Computed values

HSE06 run on anatase TiO2, vacancy–F complex (V_Ti–F_O), ground-state structure at each charge state q (remark: an unsure charge correction; not checked against measurements) finished: change in formation energy at a hydrostatic volume change of +1.5% (charge -3, Fermi level at the valence band top) = -80 meV, change in formation energy at +2% biaxial strain in the (001) plane (charge -3, Fermi level at the valence band top) = -633 meV, change in formation energy at +1% strain under uniaxial stress along [100] in the most favourable orientation (charge -3, Fermi level at the valence band top) = -119 meV